AlN (aluminum nitride) (P42/mnm) by PBEsol on HSE06 bands + spin-orbit coupling -> direction-averaged μe at room temperature 1083 cm² V⁻¹ s⁻¹, mobility of electrons within the basal plane at room temperature 1068 cm² V⁻¹ s⁻¹, μe along c at room temperature 1113 cm² V⁻¹ s⁻¹, electron mobility along the stress direction at room temperature 1068 cm² V⁻¹ s⁻¹, average electron mobility perpendicular to the stress at room temperature 1090 cm² V⁻¹ s⁻¹, hole mobility μh at room temperature (averaged over directions) 69.76 cm² V⁻¹ s⁻¹; vs measured: AlN (P63mc): electron mobility 426 cm²/(V s); AlN (wurtzite, P63mc): hole mobility 14 cm²/(V s) (300 K, intrinsic)